Ag2CdSnSe2S2 in Pc by HSE06 -> calculated lowest direct bandgap 1.30 eV
LuAgS2 in Pnma by HSE06 -> ΔHf -1.48 eV atom⁻¹
CuPt-type InGaP2, neutral In monovacancy by r2SCAN -> net magnetic moment of the vacancy supercell relative to the pristine supercell 1.21 μ_B
Hf3Os2Hg2 in I4/mmm, (001)-oriented surface by r2SCAN -> work function Φ 3.81 eV